Simulation summary

Formula, System, Method, Remark, Nearest surface Al distance from adsorbate Mo [Å], Nearest surface Al distance from adsorbate Cl [Å], Nearest surface Al distance from adsorbate O [Å], "r_max(Mo–Cl), adsorbate-internal bonds [Å]", "r_max(Mo–O), adsorbate-internal bonds [Å]"
MoO2Cl2 on the (110) surface of molybdenum precovered with 14.3 aluminum atoms per nm², 1.12 nm² of surface per periodic cell, rev-vdW-DF2, it may split as it lands, 2.49, 2.40, 1.81, 2.53, 2.08